Calculated properties

At the MACE-MPA-0 (machine-learned potential) level, Nb1 O6 Sn1 Sr1 Ti1 in F-43m shows a volume of 13 A^3/atom.